DFT results

[PBEsol+D3(BJ)] ordered K0.25Li1.75O in P-43m (remark: doubtful: it includes the strain energy of another functional's geometry): enthalpy of mixing ΔH_mix from the Fm-3m end members Li2O and K2O = 219.8 meV atom⁻¹
[DFT-PBEsol] ordered K1.25Li0.75O in P-43m (remark: doubtful: the cell and its end members may not have kept one structure): enthalpy of mixing ΔH_mix from the Fm-3m end members Li2O and K2O = 306.0 meV atom⁻¹